At the TM level, S substituting for O in LaRu4Cu3O12 (Im-3) (1 in 24) shows a density of states within about 0.4 eV of the Fermi level of 0.756 states/eV per atom.

At the DFT (PBEsol) level, a neutral selenium-on-rhodium antisite defect (Se_Rh) in LaRh₆Se₈ (R-3, no. 148) (30-atom simulation cell) shows a density of states within about 0.4 eV of the Fermi level of 0.482 states/eV per atom.

At the optB88-vdW level, CuNiAl4Ru4 (P4/m) shows a density of states within about 0.4 eV of the Fermi level of 0.723 states/eV per atom.

At the HSE06 hybrid DFT level, copper on the titanium site (Cu_Ti) in rock-salt TiC (1 in every 16 substituted) shows a density of states within about 0.4 eV of the Fermi level of 0.143 states/eV per atom.

According to HSE12, Mo substituting for Fe in L12 Fe3Ga (Pm-3m) (1 in 24) has a density of states within about 0.4 eV of the Fermi level of 0.308 states/eV per atom, a spin polarisation near the Fermi level of -26.70 %, a net spin moment of the cell of 63.66 μB and a largest spin moment on one atom of 3.064 μB.

According to optB88-vdW, platinum on the nickel site (Pt_Ni) in ordered Hf₀.₅Ti₀.₅Ni₂ (F-43m, no. 216) (1 in every 16 substituted) has a density of states within about 0.4 eV of the Fermi level of 1.094 states/eV per atom.

According to mBEEF, the neutral calcium vacancy (V_Ca) (8-fold site) in Ca₄Ag₃Ge (R-3m, no. 166) (32-atom simulation cell) has a density of states within about 0.4 eV of the Fermi level of 0.418 states/eV per atom.

According to r2SCAN+SOC, a neutral H interstitial in Y3PtPd2In3 (P31m) (27-atom cell) has a density of states within about 0.4 eV of the Fermi level of 0.570 states/eV per atom.